crystal; symmetry; theory; remark; ΔEf [eV atom⁻¹]
hexagonal Mo3Co2Ni; P-6m2; vdW-DF-C09; doubtful: it includes the strain energy of another functional's geometry; 0.16